Computed values

SrAgGe(10-11) (P-6m2, #187) was studied in r²SCAN, where its surface energy equals 0.50 J/m2.